Hf2Si (dihafnium silicide) (space group I4/mcm), silicon antisite on the hafnium site (Si_Hf) by r²SCAN + dilute-defect thermodynamics (remark: not checked against measurements) -> E_f,eff (low T, stoichiometric composition) 2.70 eV